Computed values

When chd adsorbed on Si/Ti-terminated C54-TiSi2(131) (axes a < b < c) (chd: 1,3-cyclohexadiene) is calculated with detailed balance with unit sticking on optB88-vdW//rev-vdW-DF2 (remark: the same calculation in rev-vdW-DF2 missed its lab check on binding energies), the common logarithm of the desorption rate coefficient k_des in s⁻¹ at 200 °C is -0.8, the common logarithm of the desorption rate coefficient k_des in s⁻¹ at 300 °C is 2.5 and the common logarithm of the desorption rate coefficient k_des in s⁻¹ at 400 °C is 4.7.

When MoO2(acac)2 adsorbed on Mo(111) (acac: acetylacetonate) is calculated with detailed balance with unit sticking on RPBE//rev-vdW-DF2 (remark: the same calculation in rev-vdW-DF2 missed its lab check on binding energies; some starts fell apart, so it may be short-lived), the common logarithm of the desorption rate coefficient k_des in s⁻¹ at 200 °C is -13.9, the common logarithm of the desorption rate coefficient k_des in s⁻¹ at 300 °C is -7.5 and the common logarithm of the desorption rate coefficient k_des in s⁻¹ at 400 °C is -3.1.

We ran detailed balance with unit sticking on RPBE//rev-vdW-DF2 on IrF₄ on Al/Ir-terminated IrAl(110) (remark: the same calculation in rev-vdW-DF2 missed its lab check on binding energies) and found that its common logarithm of the desorption rate coefficient k_des in s⁻¹ at 200 °C is -19.3, its common logarithm of the desorption rate coefficient k_des in s⁻¹ at 300 °C is -12.7 and its common logarithm of the desorption rate coefficient k_des in s⁻¹ at 400 °C is -8.2.

When Al(C2H5)2(EtCp) adsorbed on Al/Ni-terminated NiAl(110) is calculated with detailed balance with unit sticking on r2SCAN+rVV10//rev-vdW-DF2 (remark: the same calculation in rev-vdW-DF2 missed its lab check on binding energies; a bond is so stretched that an adsorbate may be little more than its pieces; some starts fell apart, so it may be short-lived), the common logarithm of the desorption rate coefficient k_des in s⁻¹ at 200 °C is 1.3, the common logarithm of the desorption rate coefficient k_des in s⁻¹ at 300 °C is 4.4 and the common logarithm of the desorption rate coefficient k_des in s⁻¹ at 400 °C is 6.6.

When TiI₄ on N/Ti-terminated TiN(100) is calculated with detailed balance with unit sticking on RPBE//rev-vdW-DF2 (remark: the same calculation in rev-vdW-DF2 missed its lab check on binding energies; an adsorbed state has a lower form, perhaps behind a barrier), the common logarithm of the desorption rate coefficient k_des in s⁻¹ at 200 °C is 10.3, the common logarithm of the desorption rate coefficient k_des in s⁻¹ at 300 °C is 11.4 and the common logarithm of the desorption rate coefficient k_des in s⁻¹ at 400 °C is 12.1.

We ran detailed balance with unit sticking on rev-vdW-DF2 on CH₃Cl on the silicon-terminated PtSi(011) surface, Miller index referred to axes b < a < c (remark: this method missed its lab check on binding energies) and found that its common logarithm of the desorption rate coefficient k_des in s⁻¹ at 200 °C is 11.6, its common logarithm of the desorption rate coefficient k_des in s⁻¹ at 300 °C is 12.0 and its common logarithm of the desorption rate coefficient k_des in s⁻¹ at 400 °C is 12.3.

When C2H4 adsorbed on Rh(111) is calculated with detailed balance with unit sticking on rev-vdW-DF2 (remark: this method missed its lab check on binding energies), the common logarithm of the desorption rate coefficient k_des in s⁻¹ at 200 °C is 3.3, the common logarithm of the desorption rate coefficient k_des in s⁻¹ at 300 °C is 5.4 and the common logarithm of the desorption rate coefficient k_des in s⁻¹ at 400 °C is 6.9.

When ZnCl2 adsorbed on Ru(0001) is calculated with detailed balance with unit sticking on rev-vdW-DF2 (remark: this method missed its lab check on binding energies; some starts fell apart, so it may be short-lived), the common logarithm of the desorption rate coefficient k_des in s⁻¹ at 200 °C is -5.0, the common logarithm of the desorption rate coefficient k_des in s⁻¹ at 300 °C is -1.5 and the common logarithm of the desorption rate coefficient k_des in s⁻¹ at 400 °C is 0.9.

We ran detailed balance with unit sticking on rev-vdW-DF2 on SiH3I adsorbed on Si-terminated ZrSi2(021) (axes c < a < b) (remark: this method missed its lab check on binding energies) and found that its common logarithm of the desorption rate coefficient k_des in s⁻¹ at 200 °C is 10.7, its common logarithm of the desorption rate coefficient k_des in s⁻¹ at 300 °C is 11.6 and its common logarithm of the desorption rate coefficient k_des in s⁻¹ at 400 °C is 12.2.

When cyclo[CH(SiI3)CHCHCHCH] adsorbed on Ni/Si-terminated NiSi(010) (axes b < a < c) is calculated with detailed balance with unit sticking on optB88-vdW//rev-vdW-DF2 (remark: the same calculation in rev-vdW-DF2 missed its lab check on binding energies), the common logarithm of the desorption rate coefficient k_des in s⁻¹ at 200 °C is -6.0, the common logarithm of the desorption rate coefficient k_des in s⁻¹ at 300 °C is -1.4 and the common logarithm of the desorption rate coefficient k_des in s⁻¹ at 400 °C is 1.8.

When Ti(CH3)2Cp2 adsorbed on Al-terminated Al3Ti(110) is calculated with detailed balance with unit sticking on optB88-vdW//rev-vdW-DF2 (remark: the same calculation in rev-vdW-DF2 missed its lab check on binding energies; some starts fell apart, so it may be short-lived), the common logarithm of the desorption rate coefficient k_des in s⁻¹ at 200 °C is 10.1, the common logarithm of the desorption rate coefficient k_des in s⁻¹ at 300 °C is 11.3 and the common logarithm of the desorption rate coefficient k_des in s⁻¹ at 400 °C is 12.1.

When AlH₂F on the γ-TiAl(110) surface terminated by Al is calculated with detailed balance with unit sticking on optB88-vdW//rev-vdW-DF2 (remark: the same calculation in rev-vdW-DF2 missed its lab check on binding energies; a bond is so stretched that an adsorbate may be little more than its pieces), the common logarithm of the desorption rate coefficient k_des in s⁻¹ at 200 °C is -2.7, the common logarithm of the desorption rate coefficient k_des in s⁻¹ at 300 °C is 0.7 and the common logarithm of the desorption rate coefficient k_des in s⁻¹ at 400 °C is 3.0.

We ran detailed balance with unit sticking on r2SCAN+rVV10//rev-vdW-DF2 on CH3F adsorbed on Si-terminated tetragonal MoSi2(112) (remark: the same calculation in rev-vdW-DF2 missed its lab check on binding energies) and found that its common logarithm of the desorption rate coefficient k_des in s⁻¹ at 200 °C is 11.9, its common logarithm of the desorption rate coefficient k_des in s⁻¹ at 300 °C is 12.1 and its common logarithm of the desorption rate coefficient k_des in s⁻¹ at 400 °C is 12.3.

We ran detailed balance with unit sticking on RPBE//rev-vdW-DF2 on atomic Cl adsorbed on Si-terminated tetragonal WSi2(112) (remark: the same calculation in rev-vdW-DF2 missed its lab check on binding energies) and found that its common logarithm of the desorption rate coefficient k_des in s⁻¹ at 200 °C is -22.6, its common logarithm of the desorption rate coefficient k_des in s⁻¹ at 300 °C is -16.2 and its common logarithm of the desorption rate coefficient k_des in s⁻¹ at 400 °C is -11.7.

When CH₂NCCH on Al/Co-terminated CoAl(110) is calculated with detailed balance with unit sticking on RPBE//rev-vdW-DF2 (remark: the same calculation in rev-vdW-DF2 missed its lab check on binding energies), the common logarithm of the desorption rate coefficient k_des in s⁻¹ at 200 °C is -4.3, the common logarithm of the desorption rate coefficient k_des in s⁻¹ at 300 °C is -0.2 and the common logarithm of the desorption rate coefficient k_des in s⁻¹ at 400 °C is 2.6.

We ran detailed balance with unit sticking on rev-vdW-DF2 on SiF₃N(CH₃)₂ on the silicon-terminated IrSi(011) surface, Miller index referred to axes b < a < c (remark: this method missed its lab check on binding energies) and found that its common logarithm of the desorption rate coefficient k_des in s⁻¹ at 200 °C is 8.7, its common logarithm of the desorption rate coefficient k_des in s⁻¹ at 300 °C is 10.3 and its common logarithm of the desorption rate coefficient k_des in s⁻¹ at 400 °C is 11.4.

We ran detailed balance with unit sticking on rev-vdW-DF2 on EtCpH adsorbed on Si-terminated NiSi2(111) (EtCpH: 1-ethylcyclopentadiene) (remark: this method missed its lab check on binding energies) and found that its common logarithm of the desorption rate coefficient k_des in s⁻¹ at 200 °C is 4.0, its common logarithm of the desorption rate coefficient k_des in s⁻¹ at 300 °C is 6.6 and its common logarithm of the desorption rate coefficient k_des in s⁻¹ at 400 °C is 8.3.

When Si-terminated TiSi(210) (lattice constants b < c < a) with adsorbed SiBr₃N(CH₃)₂ is calculated with detailed balance with unit sticking on optB88-vdW//rev-vdW-DF2 (remark: the same calculation in rev-vdW-DF2 missed its lab check on binding energies), the common logarithm of the desorption rate coefficient k_des in s⁻¹ at 200 °C is 6.2, the common logarithm of the desorption rate coefficient k_des in s⁻¹ at 300 °C is 8.2 and the common logarithm of the desorption rate coefficient k_des in s⁻¹ at 400 °C is 9.5.

When WI₃ adsorbed on the W(110) surface is calculated with detailed balance with unit sticking on optB88-vdW//rev-vdW-DF2 (remark: the same calculation in rev-vdW-DF2 missed its lab check on binding energies; a bond is so stretched that an adsorbate may be little more than its pieces; some starts fell apart, so it may be short-lived), the common logarithm of the desorption rate coefficient k_des in s⁻¹ at 200 °C is -57.1, the common logarithm of the desorption rate coefficient k_des in s⁻¹ at 300 °C is -43.9 and the common logarithm of the desorption rate coefficient k_des in s⁻¹ at 400 °C is -34.7.

We ran detailed balance with unit sticking on r2SCAN+rVV10//rev-vdW-DF2 on HI* on the N-terminated ε-TaN(101̄1) surface (remark: the same calculation in rev-vdW-DF2 missed its lab check on binding energies; some starts fell apart, so it may be short-lived) and found that its common logarithm of the desorption rate coefficient k_des in s⁻¹ at 200 °C is 2.4, its common logarithm of the desorption rate coefficient k_des in s⁻¹ at 300 °C is 4.6 and its common logarithm of the desorption rate coefficient k_des in s⁻¹ at 400 °C is 6.1.

We ran detailed balance with unit sticking on r2SCAN+rVV10//rev-vdW-DF2 on NO adsorbed on the Ir(111) surface (remark: the same calculation in rev-vdW-DF2 missed its lab check on binding energies) and found that its common logarithm of the desorption rate coefficient k_des in s⁻¹ at 200 °C is -6.6, its common logarithm of the desorption rate coefficient k_des in s⁻¹ at 300 °C is -2.6 and its common logarithm of the desorption rate coefficient k_des in s⁻¹ at 400 °C is 0.2.

We ran detailed balance with unit sticking on RPBE//rev-vdW-DF2 on SiFI₃ on Co/Si-terminated CoSi(100) (remark: the same calculation in rev-vdW-DF2 missed its lab check on binding energies) and found that its common logarithm of the desorption rate coefficient k_des in s⁻¹ at 200 °C is 4.9, its common logarithm of the desorption rate coefficient k_des in s⁻¹ at 300 °C is 7.0 and its common logarithm of the desorption rate coefficient k_des in s⁻¹ at 400 °C is 8.4.

We ran detailed balance with unit sticking on rev-vdW-DF2 on AlFI₂ on Al/Rh-terminated RhAl(110) (remark: this method missed its lab check on binding energies; a bond is so stretched that an adsorbate may be little more than its pieces; some starts fell apart, so it may be short-lived) and found that its common logarithm of the desorption rate coefficient k_des in s⁻¹ at 200 °C is -15.8, its common logarithm of the desorption rate coefficient k_des in s⁻¹ at 300 °C is -10.1 and its common logarithm of the desorption rate coefficient k_des in s⁻¹ at 400 °C is -6.2.

When SiF₂I₂ adsorbate on Ni-terminated δ-Ni₂Si(100) (lattice axes b < a < c) is calculated with detailed balance with unit sticking on optB88-vdW//rev-vdW-DF2 (remark: the same calculation in rev-vdW-DF2 missed its lab check on binding energies), the common logarithm of the desorption rate coefficient k_des in s⁻¹ at 200 °C is 2.3, the common logarithm of the desorption rate coefficient k_des in s⁻¹ at 300 °C is 4.8 and the common logarithm of the desorption rate coefficient k_des in s⁻¹ at 400 °C is 6.6.